Calculated properties

Formula; Space group; Case; measured; Functional; Remark; Result
TaNbO5; Pm; -1.5% uniaxial strain along [100]; -; PBEsol; -; theoretical lowest direct bandgap 2.089 eV
GaAlP2; P-4m2; -; -; LDA; -; lowest zone-center optical phonon frequency (negative if imaginary) 117.7 cm⁻¹
PbGeSi2O8; C2; -; -; PBEsol; -; electron effective mass m* 0.79 m_0
rhombohedral ZnFeC2O6; R-3; -; -; r2SCAN+rVV10; -; theoretical energy band gap 0.0 eV
rhombohedral Fe3GaBi; R-3m; ε_biax = +1.6% in the (0001) plane; -; PBEsol; -; "DOS within ~0.2 eV of E_F 0.646 states/eV per atom; spin polarisation in the vicinity of the Fermi level -3.67 %; maximum spin magnetic moment on a single atom 2.213 μ_B"
monoclinic ordered Ge0.25Si0.75; P2_1/m; at 1.5 GPa; -; GFN1-xTB (tight binding); -; lowest zone-center optical phonon frequency (negative if imaginary) 48.62 cm⁻¹
orthorhombic Mg2CdWTe6; Imm2; -; -; optB88-vdW; doubtful; DOS within ~0.2 eV of E_F 0.190 states/eV per atom
Zr2NbWC4; C2/m; -2.4% uniaxial strain along [100]; -; PBE; -; DOS within ~0.2 eV of E_F 0.352 states/eV per atom
tetragonal ScBa2NbO6; P4/mmm; -; -; PBEsol; -; "a-axis lattice constant 4.099 Å; c lattice constant 8.273 Å; density 6.075 g/cm³; average nearest-neighbor distance 2.167 Å; shortest Nb nearest-neighbour distance 1.938 Å; first-shell Nb bond distance (max.) 2.049 Å"
cubic Sr2AlBiO6; Fm-3m; -; -; PBE; -; "density 6.468 g/cm³; average nearest-neighbor distance 2.127 Å; a-axis lattice constant 8.046 Å; average distance from the Bi site to its 6 nearest neighbors 2.097 Å"
tetragonal SiTeH2; P4/mmm; -; -; SCAN; -; V/N 15 A^3/atom
4H-ZnS; P63mc; -4.5% biaxial strain in the (0001) plane; unstrained ZnS (4H, P63mc): band gap = 3.85 eV; HSE06@PBE; -; theoretical energy band gap 3.2 eV
low-cristobalite AlPO4; C2221; -; -; SevenNet-0 (machine-learned potential); -; ΔE (vs. P3221 phase) -7.40 meV per atom
hcp Ag; -; -3.6% biaxial (0001) strain at constant perpendicular cell length; -; PBE; doubtful; total energy per atom referenced to zero strain 37.46 meV per atom
AlB3N4; P3m1; +2% biaxial strain in the (11-20) plane; -; GW (G0W0@PBE); -; theoretical lowest direct bandgap 6.145 eV
orthorhombic RuCuAl2; Cmme; -1.2% uniaxial deformation along [100]; -; MACE-MPA-0 (machine-learned potential); -; V/N 13 A^3/atom